crystal & symmetry & theory & result \\
\hline
Ca2Hf7O16 & R-3 & HSE06, of the electrons alone, at long wavelengths & birefringence Δn 0.015; RI 1.998 \\
xenotime-type lutetium arsenate & - & G₀W₀@r2SCAN (with r2SCAN's spin-orbit coupling added) & calculated lowest direct energy gap at the G0W0 level including spin–orbit interaction 7.09 eV; calculated ΔE$_{g}$ (direct minus fundamental, SOC-corrected G0W0) 0.09 eV \\